Calculated properties

* wurtzite aluminium nitride (P6_3mc), (Mg(Al) + Va(N)) complex, charge +1, spin 1/2, about Cs symmetry, nucleus: Al with 3 N at 1.83 to 1.85 Å, with the most spin, mean of 2 alike: DD-PBE0 on HSE06 geometries ²⁷Al quadrupolar coupling constant 23.0 MHz, spin-up minus spin-down electron count in the atom's Voronoi cell 0.218 electrons
* sapphire (aluminum(III) oxide), (La(Al) + Zr(Al)) complex, charge -1, spin 1, about C1 symmetry, nucleus: Al with 6 O at 1.83 to 2.03 Å, 3.53 Å from the atom with the most spin: HSE06 ²⁷Al quadrupolar coupling constant -7.97 MHz, quadrupole asymmetry parameter 0.17, spin-up minus spin-down electron count in the atom's Voronoi cell 0.004 electrons, net s-electron spin within the atom's projector augmented-wave sphere 0.002 electrons, p-orbital spin population in the atom's PAW sphere 0.002 electrons, d contribution to the site's PAW-sphere spin magnetisation 0.001 electrons